Relaxed structures from a DFT study of these cases:
- C on N's site with added H near the interface of Al2O3 on GaN(0001)
- C on N's site near the interface of Al2O3 on GaN(0001)

They can include metastable forms and reference structures, such as a clean host or a free molecule. Learned potentials proposed many of the starting structures, and made any amorphous part.

A periodic cell (Al52CGa75H5N74O79, charge +3, net moment 1 μB), relaxed in r2SCAN:
286
Lattice="11.4785 0 0 -0.4415 11.47 0 -0.3313 -0.3754 23.6772" pbc="T T T"
N 7.827 5.498 0.027
N 0.777 10.091 0.028
N 8.71 2.454 0.1
N 2.511 4.001 0.058
N 10.923 4.782 0.114
N 6.519 0.17 0.23
N 0.325 1.681 0.174
N 4.723 6.263 0.177
N 1.66 7.06 0.237
N 6.941 8.556 0.152
N 3.884 9.363 0.185
N 10.019 7.843 0.275
N 9.137 10.896 0.284
Ga 5.141 1.48 0.661
Ga 2.143 2.195 0.685
Ga 10.452 2.99 0.724
Ga 7.334 3.739 0.661
Ga 4.289 4.466 0.743
Ga 2.526 10.627 0.731
Ga 8.277 0.731 0.844
Ga 1.205 5.237 0.763
Ga 9.54 6.018 0.759
Ga 6.529 6.755 0.764
Ga 3.453 7.575 0.805
Ga 0.318 8.361 0.803
Ga 5.647 9.828 0.82
Ga 10.951 11.336 0.786
Ga 8.662 9.091 0.874
N 5.173 1.441 2.663
N 2.102 2.205 2.669
N 10.475 2.938 2.682
N 7.381 3.731 2.672
N 4.285 4.491 2.718
N 1.186 5.241 2.718
N 9.563 6.036 2.712
N 6.498 6.796 2.73
N 0.326 8.338 2.737
N 2.526 10.623 2.705
N 10.942 11.375 2.738
N 8.271 0.691 2.78
N 3.408 7.562 2.751
N 8.704 9.1 2.806
N 5.631 9.858 2.765
Ga 10.867 4.729 3.23
Ga 3.421 0.935 3.329
Ga 0.349 1.696 3.333
Ga 5.626 3.214 3.311
Ga 2.525 3.98 3.345
Ga 7.804 5.507 3.336
Ga 4.732 6.279 3.349
Ga 6.494 0.186 3.36
Ga 8.707 2.48 3.353
Ga 1.62 7.038 3.363
Ga 10.039 7.81 3.357
Ga 6.939 8.573 3.392
Ga 3.852 9.356 3.361
Ga 0.784 10.109 3.382
Ga 9.168 10.89 3.385
N 10.741 4.75 5.216
H 0.062 5.388 5.243
N 6.535 0.193 5.328
N 3.432 0.926 5.301
N 0.365 1.705 5.31
N 8.761 2.481 5.333
N 5.67 3.208 5.286
N 2.6 3.933 5.329
N 7.793 5.528 5.301
N 4.749 6.294 5.316
C 1.67 7.006 5.344
N 10.051 7.816 5.328
N 6.968 8.595 5.347
N 3.889 9.379 5.323
N 0.781 10.117 5.341
N 9.188 10.895 5.354
Ga 5.187 1.444 5.936
Ga 7.415 3.742 5.936
Ga 4.389 4.484 5.92
Ga 5.645 9.884 5.948
Ga -0.082 -0.07 5.978
Ga 8.296 0.695 5.957
Ga 2.123 2.173 5.983
Ga 10.533 2.952 5.964
Ga 9.506 6.073 5.963
Ga 6.506 6.816 5.951
Ga 3.446 7.617 5.976
Ga 0.323 8.356 5.991
Ga 8.737 9.111 5.963
Ga 2.55 10.626 5.968
Ga 1.655 5.307 6.203
N 5.179 1.456 7.896
N 2.114 2.193 7.948
N 10.554 2.97 7.925
N 7.425 3.756 7.9
N 4.331 4.513 7.874
N 9.62 6.024 7.905
N 6.553 6.822 7.9
N 3.459 7.583 7.936
N 8.779 9.088 7.927
N 5.647 9.883 7.906
N 2.546 10.623 7.926
N -0.054 -0.09 7.95
N 8.313 0.681 7.965
N 0.359 8.314 7.951
N 1.273 5.243 8.057
Ga 6.49 0.195 8.506
Ga 8.769 2.506 8.484
Ga 5.649 3.236 8.503
Ga 4.788 6.301 8.51
Ga 6.987 8.618 8.52
Ga 9.237 10.857 8.541
Ga 3.432 0.919 8.586
Ga 0.371 1.673 8.632
Ga 2.627 3.936 8.61
Ga 10.923 4.764 8.575
Ga 7.852 5.545 8.562
Ga 1.709 7.087 8.616
Ga 10.078 7.782 8.591
Ga 3.882 9.37 8.553
Ga 0.812 10.089 8.622
N 5.644 3.254 10.431
N 4.803 6.317 10.434
N 6.496 0.251 10.517
N 3.416 0.917 10.542
N 8.776 2.494 10.481
N 2.632 3.969 10.546
N 10.898 4.761 10.546
N 7.837 5.546 10.526
N 10.083 7.759 10.544
N 7.003 8.676 10.452
N 3.876 9.386 10.492
N 0.362 1.638 10.628
N 1.72 7.043 10.582
N 0.806 10.024 10.59
N 9.235 10.894 10.575
Ga 8.3 0.695 10.716
Ga 7.388 3.75 11.034
Ga 1.252 5.225 11.01
Ga 10.533 2.957 11.142
Ga 4.401 4.562 11.102
Ga 6.528 6.877 11.091
Ga 3.514 7.596 11.097
Ga 8.778 9.088 11.111
Ga 5.644 9.908 11.086
Ga 5.144 1.533 11.168
Ga 2.146 2.205 11.218
Ga 2.552 10.605 11.217
Ga 9.558 6.026 11.296
Ga 0.352 8.239 11.268
Ga -0.465 11.288 11.337
O 7.322 3.328 12.842
O 1.112 5.041 12.833
O 6.612 7.405 12.848
O 3.924 7.538 12.889
O 9.078 8.979 12.935
O 5.382 10.055 12.899
O 4.826 1.885 12.952
O 1.852 2.444 13.041
O 4.798 4.757 12.951
O 10.418 3.036 13.071
O -0.264 10.742 13.139
O 2.553 10.799 13.091
O 9.052 6.115 13.152
O 0.225 7.846 13.159
H 8.536 0.511 13.71
Al 8.163 7.674 13.696
Al 8.752 3.021 13.835
Al 5.611 3.265 13.762
Al 0.548 3.616 13.803
Al 5.324 8.419 13.826
Al 4.073 6.096 13.907
Al 0.868 6.388 13.949
Al 4.15 10.921 13.954
Al 10.588 9.166 14.097
Al 1.166 11.079 14.349
O 8.735 1.181 14.382
Al 2.863 2.355 14.518
O 2.471 6.18 14.737
O -0.248 5.233 14.845
O 6.973 8.654 14.866
O 5.512 0.479 15.045
O 4.195 3.482 15.02
Al 9.377 5.749 14.951
O 4.269 9.442 14.973
O 5.104 6.878 15.067
O 9.633 7.64 15.101
O 3.071 0.689 15.194
O 6.794 2.905 15.203
O 9 4.018 15.194
O 0.688 9.55 15.227
O 9.425 10.255 15.21
O 0.506 0.733 15.272
O 1.405 3.128 15.337
Al 10.274 0.457 15.381
Al 6.923 1.179 15.692
O 7.54 5.951 15.666
Al 7.949 9.671 15.97
Al 6.505 7.335 16.143
Al 7.465 4.239 16.305
Al 4.431 0.828 16.546
Al 2.47 6.52 16.476
O 7.3 11.204 16.526
O 10.222 1.64 16.648
Al 0.646 2.042 16.643
Al 4.298 3.934 16.746
Al -0.106 5.159 16.661
Al 4.089 9.174 16.665
O 0.753 6.673 16.784
O 2.64 8.221 16.83
O 9.754 5.847 16.945
Al 0.948 8.946 16.885
Al 9.585 7.625 17.056
O 7.946 8.302 17.095
O 6.088 1.443 17.268
O 3.75 2.352 17.313
O 5.9 4.488 17.338
O 3.178 5.197 17.389
O 5.339 8.07 17.358
O 10.715 8.925 17.433
O 0.09 3.634 17.494
O 3.97 10.748 17.477
O 8.494 3.856 17.771
Al 9.517 2.478 18.01
Al 7.124 0.38 18.122
O 1.439 1.378 18.104
O 1.518 9.808 18.449
O 8.495 1.197 18.734
Al 9.048 5.377 18.716
Al 3.331 2.328 19.043
O 9.661 7.21 18.997
Al 5.055 7.677 19.07
Al 10.256 9.335 19.12
Al 1.519 -0.042 19.168
Al 5.878 4.641 19.184
O 8.655 10.139 19.333
O 5.896 10.78 19.254
O -0.651 11.037 19.298
O 10.556 2.212 19.436
Al 0.315 3.479 19.373
O 2.142 3.672 19.378
O 10.698 4.967 19.435
Al 2.902 5.331 19.378
O 4.625 6.002 19.38
O 1.634 6.639 19.421
O 3.727 8.805 19.435
Al 4.076 10.64 19.38
O 3.37 0.586 19.58
Al 9.855 0.522 19.685
O 4.824 3.265 19.665
O 7.51 5.215 19.696
Al 1.918 8.444 19.651
Al -0.225 6.673 19.833
O 6.483 8.086 19.942
Al 7.105 9.674 19.872
O 0.08 8.499 20.078
O 1.562 -0.292 21.12
O 6.707 2.066 21.332
O 0.506 3.618 21.298
O 3.02 5.153 21.297
O 3.958 10.618 21.325
O 9.31 0.644 21.405
O 3.387 2.282 21.511
O 5.778 4.772 21.528
O 2.013 8.635 21.47
Al 5.23 2.939 21.557
O 8.933 3.856 21.566
Al 7.573 5.135 21.642
O 10.752 6.316 21.558
O 7.228 9.757 21.638
Al 3.138 0.448 21.669
O 7.997 6.919 21.723
O 4.809 7.634 21.742
O 10.002 9.276 21.729
Al 2.213 3.644 21.837
Al 0.455 9.593 21.759
Al 8.318 2.134 21.892
Al 10.579 4.515 21.905
Al 6.609 8.068 21.89
Al 4.454 5.894 21.993
Al 3.64 8.995 22.003
Al 9.601 7.537 22.128
Al 8.745 10.489 22.141
H -0.013 1.273 22.829
H 6.226 -0.235 22.886
H 1.334 6.716 22.894
N 3.074 0.513 23.644
N 5.238 2.864 23.647

A periodic cell (Al52CGa75H5N74O79, charge +3, net moment 1 μB), relaxed in r2SCAN:
286
Lattice="11.4785 0 0 -0.4415 11.47 0 -0.3313 -0.3754 23.6772" pbc="T T T"
N 0.798 10.101 0.02
N 8.757 2.456 0.133
N 2.543 4.006 0.07
N 10.952 4.784 0.102
N 7.872 5.495 0.052
N 6.556 0.163 0.243
N 0.356 1.69 0.191
N 4.762 6.26 0.158
N 1.695 7.068 0.232
N 6.974 8.546 0.151
N 3.922 9.385 0.158
N 10.046 7.837 0.28
N 9.162 10.893 0.286
N 5.637 3.22 0.413
Ga 5.153 1.388 0.745
Ga 2.172 2.198 0.705
Ga 2.546 10.625 0.719
Ga 10.501 3.009 0.763
Ga 7.464 3.763 0.761
Ga 4.266 4.524 0.801
Ga 1.219 5.244 0.765
Ga 9.595 6.015 0.795
Ga 6.569 6.749 0.772
Ga 3.504 7.596 0.76
Ga 0.342 8.37 0.794
Ga 5.685 9.815 0.816
Ga 10.973 11.341 0.789
Ga 8.314 0.729 0.863
Ga 8.693 9.086 0.879
N 5.194 1.423 2.716
N 2.126 2.204 2.68
N 10.521 2.973 2.724
N 7.431 3.734 2.737
N 1.248 5.266 2.715
N 6.553 6.782 2.737
N 3.502 7.582 2.699
N 0.371 8.341 2.733
N 2.548 10.624 2.698
N 10.964 11.377 2.74
N 8.302 0.692 2.791
N 4.31 4.497 2.752
N 9.638 6.019 2.759
N 8.738 9.091 2.809
N 5.668 9.856 2.759
Ga 5.656 3.213 3.346
Ga 1.75 7.076 3.265
Ga 6.532 0.171 3.387
Ga 3.429 0.928 3.358
Ga 0.366 1.695 3.361
Ga 8.757 2.474 3.395
Ga 2.545 3.977 3.374
Ga 10.965 4.745 3.388
Ga 7.87 5.513 3.384
Ga 4.789 6.282 3.358
Ga 10.081 7.811 3.383
Ga 6.971 8.566 3.401
Ga 3.888 9.369 3.354
Ga 0.804 10.111 3.393
Ga 9.194 10.881 3.399
H 0.65 6.652 4.838
N 6.519 0.166 5.331
N 3.428 0.922 5.313
N 0.348 1.692 5.324
N 8.742 2.454 5.345
N 5.65 3.217 5.305
N 2.55 3.948 5.334
N 7.857 5.517 5.331
N 4.756 6.283 5.311
C 1.569 7.009 5.317
N 10.062 7.814 5.349
N 6.962 8.581 5.346
N 3.856 9.342 5.311
N 0.775 10.131 5.346
N 10.949 4.726 5.358
N 9.184 10.874 5.351
Ga 4.318 4.489 5.935
Ga 3.412 7.55 5.927
Ga 11.375 -0.069 6.007
Ga 8.283 0.671 5.978
Ga 5.188 1.441 5.957
Ga 2.103 2.171 5.995
Ga 10.5 2.951 6
Ga 7.412 3.734 5.963
Ga 9.618 6.021 5.988
Ga 6.529 6.793 5.96
Ga 8.729 9.093 5.983
Ga 5.623 9.857 5.965
Ga 2.541 10.62 5.983
Ga 1.237 5.163 6.094
Ga 0.307 8.398 6.061
N 8.294 0.65 7.924
N 5.178 1.436 7.897
N 2.099 2.18 7.949
N 7.422 3.725 7.906
N 4.313 4.496 7.874
N 9.612 6.009 7.933
N 6.537 6.801 7.896
N 3.405 7.554 7.875
N 8.762 9.078 7.928
N 5.624 9.864 7.906
N 2.529 10.613 7.927
N -0.075 -0.105 7.958
N 10.521 2.935 7.955
N 1.214 5.22 8.025
N 0.332 8.318 7.986
Ga 5.644 3.218 8.511
Ga 4.762 6.288 8.49
Ga 6.974 8.599 8.53
Ga 3.859 9.337 8.543
Ga 6.511 0.184 8.566
Ga 3.433 0.911 8.599
Ga 8.74 2.432 8.558
Ga 2.591 3.946 8.585
Ga 10.893 4.726 8.622
Ga 7.841 5.514 8.572
Ga 1.672 7.039 8.595
Ga 10.053 7.773 8.62
Ga 9.195 10.863 8.598
Ga 0.354 1.656 8.657
Ga 0.793 10.085 8.651
N 5.639 3.242 10.426
N 4.778 6.314 10.402
N 6.988 8.655 10.45
N 6.49 0.235 10.504
N 3.404 0.909 10.542
N 8.747 2.431 10.487
N 2.612 3.958 10.526
N 7.815 5.524 10.523
N 3.851 9.355 10.472
N 9.224 10.869 10.535
N 0.352 1.622 10.638
N 10.873 4.731 10.577
N 1.696 7.019 10.563
N 10.067 7.741 10.557
N 0.802 10.009 10.595
Ga 1.226 5.205 11.022
Ga 7.397 3.711 11.054
Ga 4.386 4.55 11.079
Ga 6.504 6.858 11.087
Ga 3.484 7.575 11.107
Ga 8.764 9.102 11.123
Ga 5.627 9.911 11.073
Ga 8.274 0.658 11.193
Ga 5.147 1.515 11.18
Ga 2.13 2.197 11.231
Ga 10.477 2.914 11.167
Ga 2.54 10.598 11.222
Ga 9.532 6.011 11.301
Ga 0.336 8.229 11.281
Ga -0.515 11.267 11.331
H 8.327 0.559 12.723
O 1.124 5.031 12.846
O 6.581 7.386 12.837
O 4.78 1.958 12.936
O 7.334 3.353 12.865
O 4.825 4.8 12.889
O 3.878 7.488 12.895
O 9.071 8.951 12.936
O 5.317 9.987 12.874
O 1.831 2.447 13.052
O 10.407 3.002 13.085
O 9.042 6.132 13.134
O -0.253 10.706 13.106
O 2.549 10.818 13.082
O 0.235 7.852 13.164
Al 5.617 3.322 13.727
Al 8.13 7.662 13.684
Al 0.517 3.598 13.802
Al 5.287 8.378 13.817
Al 8.742 2.905 13.885
Al 4.038 6.043 13.93
Al 0.857 6.385 13.948
Al 4.151 10.89 13.941
Al 10.568 9.189 14.098
Al 1.133 11.136 14.315
Al 2.853 2.402 14.524
O 8.661 1.331 14.736
O -0.273 5.234 14.829
O 2.438 6.202 14.773
O 4.108 3.655 14.938
Al 9.367 5.746 14.905
O 6.96 8.631 14.854
O 5.555 0.467 14.982
O 4.238 9.42 14.972
O 5.087 6.855 15.066
O 9.683 7.632 15.103
O 3.063 0.724 15.179
O 0.416 0.779 15.192
O 6.655 2.988 15.209
O 8.997 4.024 15.177
O 0.712 9.621 15.238
O 9.44 10.243 15.225
Al 10.139 0.498 15.378
O 1.366 3.143 15.364
Al 7.033 1.182 15.575
O 7.563 5.975 15.589
Al 7.952 9.647 15.948
Al 6.507 7.321 16.122
Al 7.482 4.25 16.236
Al 4.521 0.831 16.457
Al 2.421 6.51 16.515
Al 0.599 1.991 16.618
Al -0.152 5.081 16.636
O 7.265 11.113 16.56
Al 4.341 3.994 16.665
Al 4.07 9.167 16.662
O 10.31 1.46 16.846
O 0.743 6.521 16.901
O 2.589 8.229 16.875
Al 0.975 9.108 16.899
O 9.734 5.835 16.968
Al 9.632 7.624 17.016
O 7.975 8.269 17.079
O 6.138 1.454 17.188
O 3.793 2.377 17.153
O 5.923 4.617 17.246
O 5.334 8.074 17.347
O 3.222 5.211 17.411
O -0.001 3.572 17.517
O 10.767 8.921 17.451
O 3.97 10.771 17.453
O 8.477 3.843 17.764
Al 9.531 2.477 18.032
Al 7.138 0.385 18.068
O 1.528 1.396 18.101
O 1.56 9.877 18.487
Al 9.051 5.383 18.694
O 8.461 1.223 18.783
Al 3.118 2.268 18.758
Al 5.901 4.727 19.032
O 9.693 7.231 19.017
Al 5.074 7.711 19.06
Al 10.255 9.315 19.129
Al 1.516 -0.024 19.232
O 2.125 3.664 19.343
Al 2.931 5.321 19.346
Al 4.081 10.682 19.345
O 5.896 10.826 19.252
O -0.641 11.039 19.337
Al 0.289 3.487 19.394
O 4.658 6.036 19.4
O 3.749 8.835 19.443
O 8.668 10.15 19.363
O 10.557 2.205 19.498
O 4.823 3.331 19.451
O 10.678 4.959 19.487
O 1.671 6.643 19.458
O 3.396 0.665 19.601
Al 1.944 8.451 19.645
Al 9.839 0.517 19.686
O 7.499 5.223 19.69
Al -0.197 6.678 19.823
O 6.5 8.116 19.939
Al 7.098 9.717 19.874
O 0.114 8.518 20.084
O 1.603 -0.246 21.147
Al 5.212 2.968 21.138
O 0.55 3.621 21.317
O 3.055 5.136 21.27
O 3.991 10.649 21.31
O 9.28 0.646 21.421
O 6.633 2.076 21.487
O 2.042 8.666 21.466
O 3.544 2.346 21.605
O 8.926 3.842 21.573
O 5.772 4.692 21.572
Al 7.574 5.114 21.639
O 10.784 6.324 21.565
O 7.227 9.767 21.648
Al 3.209 0.49 21.665
O 8.004 6.9 21.728
O 4.835 7.63 21.744
O 10.014 9.269 21.736
Al 0.478 9.607 21.746
Al 8.307 2.132 21.924
Al 2.261 3.652 21.851
Al 10.593 4.516 21.88
Al 6.632 8.07 21.876
Al 4.482 5.882 21.968
Al 3.678 9.017 21.969
Al 9.616 7.527 22.125
Al 8.754 10.484 22.14
H 0.007 1.297 22.846
H 6.243 -0.223 22.898
H 1.35 6.721 22.888
N 3.109 0.524 23.652

A periodic cell (Al52CGa75H5N74O79, charge +3, net moment 1 μB), relaxed in r2SCAN:
286
Lattice="11.4785 0 0 -0.4415 11.47 0 -0.3313 -0.3754 23.6772" pbc="T T T"
N 7.844 5.483 0.026
N 0.787 10.075 0.047
N 8.73 2.451 0.111
N 2.52 3.992 0.053
N 10.946 4.766 0.108
N 6.948 8.548 0.143
N 6.533 0.167 0.228
N 0.328 1.673 0.19
N 4.743 6.254 0.167
N 1.678 7.051 0.25
N 3.897 9.361 0.181
N 10.035 7.823 0.308
N 9.149 10.892 0.28
Ga 5.151 1.474 0.659
Ga 2.149 2.187 0.684
Ga 7.341 3.725 0.663
Ga 4.3 4.457 0.734
Ga 2.539 10.621 0.736
Ga 8.29 0.728 0.847
Ga 10.466 2.993 0.76
Ga 1.218 5.224 0.768
Ga 9.561 5.974 0.766
Ga 6.55 6.743 0.758
Ga 3.482 7.568 0.794
Ga 0.341 8.344 0.822
Ga 5.66 9.826 0.814
Ga 10.959 11.327 0.797
Ga 8.662 9.094 0.856
N 5.177 1.434 2.659
N 2.102 2.197 2.664
N 10.491 2.956 2.719
N 7.38 3.712 2.669
N 4.293 4.486 2.705
N 1.214 5.247 2.718
N 9.586 5.976 2.715
N 6.527 6.785 2.723
N 3.441 7.566 2.736
N 2.527 10.616 2.712
N 8.283 0.685 2.782
N 0.33 8.312 2.795
N 8.696 9.104 2.784
N 5.642 9.857 2.759
N 10.95 11.36 2.75
Ga 3.424 0.938 3.32
Ga 0.348 1.691 3.346
Ga 5.623 3.209 3.315
Ga 2.537 3.968 3.344
Ga 7.816 5.478 3.336
Ga 4.761 6.267 3.331
Ga 1.693 7.011 3.341
Ga 9.989 7.775 3.255
Ga 6.502 0.185 3.358
Ga 8.714 2.477 3.362
Ga 10.928 4.735 3.359
Ga 6.941 8.566 3.388
Ga 3.867 9.361 3.354
Ga 0.79 10.102 3.4
Ga 9.173 10.884 3.389
N 9.88 7.699 5.231
N 6.524 0.193 5.327
N 3.428 0.974 5.292
N 0.343 1.698 5.317
N 8.722 2.459 5.339
N 5.616 3.23 5.286
N 2.516 3.994 5.313
N 10.899 4.722 5.325
N 7.797 5.481 5.297
N 4.77 6.295 5.295
H 10.895 7.605 5.297
N 6.98 8.587 5.345
N 3.894 9.397 5.319
C 1.641 7.073 5.365
N 0.809 10.179 5.363
N 9.194 10.879 5.36
Ga 5.186 1.465 5.932
Ga 7.368 3.719 5.937
Ga 4.292 4.514 5.91
Ga 6.529 6.795 5.939
Ga 3.49 7.599 5.917
Ga 5.656 9.879 5.944
Ga 11.388 -0.053 6.005
Ga 8.287 0.679 5.961
Ga 2.094 2.217 5.966
Ga 10.495 2.948 5.962
Ga 1.166 5.245 5.971
Ga 9.531 5.923 5.965
Ga 8.739 9.108 5.972
Ga 2.603 10.697 5.971
Ga 0.745 8.521 6.235
N 5.166 1.463 7.892
N 2.091 2.211 7.935
N 10.522 2.968 7.937
N 7.402 3.756 7.903
N 4.308 4.524 7.861
N 9.602 6.029 7.909
N 6.541 6.825 7.89
N 3.43 7.586 7.896
N 8.776 9.089 7.925
N 5.634 9.882 7.903
N 2.533 10.641 7.93
N -0.068 -0.08 7.972
N 8.296 0.674 7.971
N 1.208 5.274 7.961
N 0.367 8.364 8.06
Ga 6.471 0.198 8.507
Ga 8.744 2.504 8.489
Ga 5.619 3.249 8.497
Ga 2.571 3.99 8.532
Ga 4.772 6.304 8.485
Ga 6.976 8.618 8.514
Ga 3.864 9.373 8.541
Ga 3.417 0.949 8.584
Ga 0.349 1.693 8.633
Ga 10.903 4.766 8.579
Ga 7.835 5.546 8.56
Ga 1.702 7.045 8.613
Ga 10.062 7.784 8.594
Ga 9.223 10.861 8.555
Ga 0.804 10.148 8.698
N 5.621 3.262 10.428
N 4.787 6.33 10.413
N 6.992 8.683 10.447
N 6.473 0.258 10.519
N 3.399 0.93 10.539
N 8.753 2.497 10.489
N 2.602 3.988 10.495
N 7.82 5.552 10.525
N 10.069 7.764 10.546
N 3.858 9.391 10.482
N 0.343 1.647 10.631
N 10.877 4.766 10.552
N 1.709 7.041 10.579
N 0.796 10.046 10.637
N 9.22 10.901 10.588
Ga 8.279 0.698 10.723
Ga 7.366 3.757 11.031
Ga 1.232 5.227 11.009
Ga 10.511 2.962 11.145
Ga 4.37 4.573 11.075
Ga 6.512 6.883 11.083
Ga 3.499 7.601 11.093
Ga 8.766 9.092 11.117
Ga 5.629 9.911 11.08
Ga 5.123 1.545 11.17
Ga 2.128 2.228 11.192
Ga 2.549 10.62 11.229
Ga 9.541 6.031 11.296
Ga 0.342 8.242 11.266
Ga -0.042 -0.162 11.365
O 7.31 3.337 12.841
O 1.109 5.043 12.832
O 6.605 7.409 12.841
O 4.778 4.762 12.929
O 3.919 7.543 12.883
O 9.072 8.982 12.939
O 5.37 10.055 12.893
O 4.798 1.9 12.958
O 1.853 2.454 13.022
O 10.411 3.037 13.075
O 2.55 10.797 13.098
O 9.046 6.118 13.154
O 0.219 7.85 13.156
O -0.28 10.758 13.163
H 8.54 0.509 13.715
Al 8.156 7.674 13.695
Al 8.741 3.026 13.838
Al 5.607 3.278 13.756
Al 0.55 3.614 13.799
Al 5.32 8.421 13.822
Al 4.067 6.098 13.898
Al 0.865 6.391 13.945
Al 4.146 10.923 13.96
Al 10.583 9.167 14.104
O 8.732 1.182 14.386
Al 1.167 11.075 14.36
Al 2.883 2.355 14.487
O 2.469 6.184 14.732
O -0.245 5.238 14.848
O 6.971 8.653 14.865
O 5.523 0.481 15.039
O 4.201 3.496 15.017
Al 9.379 5.752 14.953
O 4.273 9.443 14.975
O 5.102 6.876 15.06
O 9.632 7.643 15.104
O 3.085 0.691 15.185
O 6.798 2.909 15.198
O 9 4.023 15.194
O 0.691 9.541 15.229
O 9.426 10.257 15.218
O 0.519 0.725 15.295
O 1.419 3.12 15.321
Al 10.284 0.459 15.384
Al 6.933 1.181 15.686
O 7.54 5.953 15.668
Al 7.949 9.669 15.97
Al 6.502 7.334 16.141
Al 7.466 4.24 16.306
Al 4.441 0.833 16.542
Al 2.478 6.523 16.47
O 7.3 11.201 16.526
O 10.228 1.654 16.642
Al 0.662 2.049 16.642
Al 4.301 3.937 16.745
Al -0.098 5.171 16.662
Al 4.095 9.176 16.668
O 0.758 6.692 16.779
O 2.65 8.221 16.831
O 9.759 5.848 16.947
Al 0.948 8.924 16.883
Al 9.583 7.626 17.062
O 7.945 8.304 17.098
O 6.097 1.446 17.263
O 3.758 2.353 17.312
O 5.904 4.487 17.34
O 3.181 5.201 17.386
O 5.341 8.067 17.358
O 10.715 8.923 17.435
O 0.121 3.647 17.488
O 3.979 10.752 17.477
O 8.498 3.855 17.771
Al 9.511 2.471 18.009
Al 7.125 0.378 18.118
O 1.447 1.386 18.113
O 1.521 9.8 18.448
O 8.501 1.186 18.733
Al 9.057 5.374 18.718
Al 3.338 2.324 19.042
O 9.667 7.206 19
Al 5.062 7.673 19.071
Al 10.269 9.335 19.12
Al 1.529 -0.046 19.166
Al 5.887 4.634 19.189
O 8.67 10.135 19.345
O 5.904 10.774 19.252
O -0.641 11.039 19.297
O 10.56 2.214 19.426
Al 0.327 3.474 19.364
O 2.157 3.672 19.378
O 10.707 4.964 19.437
Al 2.907 5.331 19.378
O 4.632 5.997 19.382
O 1.638 6.638 19.42
O 3.734 8.803 19.436
Al 4.085 10.637 19.38
O 3.374 0.578 19.579
Al 9.866 0.522 19.685
O 4.839 3.252 19.667
O 7.521 5.211 19.699
Al 1.924 8.441 19.652
Al -0.221 6.67 19.838
O 6.494 8.08 19.939
Al 7.115 9.669 19.87
O 0.086 8.497 20.084
O 1.57 -0.305 21.126
O 6.727 2.059 21.338
O 0.519 3.605 21.29
O 3.028 5.149 21.296
O 3.967 10.614 21.324
O 9.328 0.641 21.407
O 3.397 2.272 21.509
O 5.792 4.764 21.523
O 2.022 8.626 21.473
Al 5.245 2.927 21.556
O 8.948 3.849 21.566
Al 7.588 5.127 21.643
O 10.766 6.308 21.567
O 7.239 9.752 21.636
Al 3.144 0.441 21.671
O 8.014 6.913 21.731
O 4.819 7.629 21.735
Al 2.224 3.636 21.832
O 10.016 9.261 21.75
Al 0.464 9.581 21.767
Al 8.337 2.13 21.902
Al 10.595 4.501 21.902
Al 6.621 8.061 21.883
Al 4.468 5.886 21.985
Al 3.652 8.99 21.999
Al 8.758 10.484 22.137
Al 9.617 7.524 22.151
H -0.029 1.273 22.846
H 6.242 -0.236 22.884
H 1.342 6.714 22.906
N 3.082 0.504 23.645
N 5.249 2.854 23.64
